DFT results

Formula & Space group & Case & Method & Remark & Magnetization M [μB/atom] \\
\hline
L11 NiCu(10$\bar{1}$0) slab & No. 166 & 3.6 Å thick film & PBEsol & doubtful & 0.24 \\
Cr$_{2}$TaNbO$_{8}$ & No. 21 & - & PBEsol & - & 0.50 \\
NbMn & - & (010) surface slab, ~11 Å thick ({110} of the parent cubic lattice), outermost Mn replaced by Fe & PBE & - & 0.37 \\
Fe4Pt4NiPd3 & P1 & - & r2SCAN & - & 1.34 \\
CrNbSe4 & Pmn21 & sheet, 2 layers & WC & - & 0.41 \\
VHf$_{2}$NbO$_{8}$ & No. 82 & - & AM05 & - & 0.17 \\
RhCuF$_{8}$(1 0 0) slab & No. 44 & 9.3 Å thick film & LDA & doubtful & 0.32 \\
TiNbO$_{4}$(1 0 0) slab & No. 119 & 7.8 Å thick film & r2SCAN & - & 0.01 \\
Fe$_{2}$CoPd(1 1 0) slab & No. 123 & 3.9 Å thick film & PBE & - & 2.02 \\
FeCoNi & Imm2 & (100) surface, 4.8 Å film & LDA & doubtful & 1.66 \\
CrAs & Pnma & (100) surface, 8.4 Å film & LDA & doubtful: the cells may differ in a second way, such as a distortion that only some of them made, so their differences needn't come from the stated change & 1.30 \\
VSi2 & - & (0001) film, about 10 Å thick & WC & - & 0.16 \\
MnSeO$_{3}$ & No. 62 & - & HSE06 & not the ground state & 1.00 \\
MgNi$_{4}$S$_{6}$(0001) slab & No. 148 & 5.3 Å thick film & PBEsol & - & 0.14 \\
Rh & - & (0001) film, about 11 Å thick, with Co for the outermost Rh & PBE & - & 0.94 \\
rutile VO2 & P42/mnm & - & PBEsol & - & 0.33 \\
MoWMn2Co4P4 & Pm & - & r2SCAN & - & 0.76 \\
RhCo$_{2}$(10$\bar{1}$0) slab & No. 164 & 4.5 Å thick film & PBE & - & 1.51 \\
RhCo(10$\bar{1}$0) slab & No. 166 & 4.5 Å thick film & LDA & - & 1.16 \\
CoNi(1 1 0) slab & No. 123 & 6.9 Å thick film & LDA (VWN) & - & 1.16 \\
Fe$_{5}$CoNi$_{2}$(0 1 0) slab & No. 35 & 3.8 Å thick film & vdW-DF-cx & - & 2.07 \\
CrMnAlSb(0 0 1) slab & No. 4 & 9.9 Å thick film & PBEsol & - & 1.20 \\
Fe$_{2}$CoAu(1 1 0) slab & No. 47 & 8.7 Å thick film & LDA & - & 1.83 \\
TiVO$_{4}$(0 1 0) slab & No. 7 & 4.6 Å thick film & PBEsol & - & 0.17 \\